At the GLLB-SC level, Mg3CdHg2Zn2Te8 (space group C2) shows an orientationally averaged effective hole mass (harmonic average) of 0.276 m0. According to MACE-MPA-0 (machine-learned potential), Zn4TeSeO2 (space group P-42m) has a G_VRH of 22.15 GPa, a polycrystalline Young's modulus (Hill) of 60.48 GPa, an ω_max(Γ) of the simulation cell of 353.9 cm⁻¹, a ν_VRH of 0.365, a polycrystalline longitudinal elastic wave velocity v_l of 4.272 km s⁻¹ and a polycrystalline shear wave velocity of 1.969 km s⁻¹. According to LDA, Ag2MgZn3 (space group Cmcm) (remark: doubtful: the cell and its end members may not have kept one structure) has an energy of mixing ΔE_mix (reference states: AgZn2 and AgMg2, both in space group P63/mmc) of -13.04 meV/atom. At the GGA-PBE level, a neutral Br vacancy (site 2 of 3) in CsAlBr4 (space group Pnma, no. 62) (periodic cell with 24 atoms) shows a calculated largest gap near E_F of 2.142 eV. According to GGA-PBE, a Sn-on-Al substitution in ordered MgAl0.5In0.5 (space group P2/m, no. 10) (1 out of 8) (remark: doubtful: it includes the strain energy of another functional's geometry) has a substitution energy E_sub of -0.2 eV. At the LDA level, an As-on-Se substitution (next to 3 Co and 1 Cu) in CuCo4AlSe8 (space group F-43m, no. 216) (dopant: As, 6.25%) (remark: doubtful: the moment doesn't fit the electron count, so bands are partly filled on this k-mesh) shows a M_tot per cell of 0.584 μB and a largest atomic spin magnetic moment of 0.091 μB. According to GGA-PBEsol, a (11-20)-cut slab of HfSn (thickness of about 8 Å, with substitution of the outermost Hf by Li) has an avg. NN distance r_NN of 3.023 angstrom, a vertical height h between the lowest and highest atoms of 6.346 angstrom and a separation between a replacement atom and the closest atom in the rest of the thin film of 3.002 angstrom. According to r²SCAN, TiAu4 (space group I4/m, no. 87) (remark: doubtful) has an average DOS within approximately ±0.4 eV of the Fermi level of 0.483 states/eV per atom.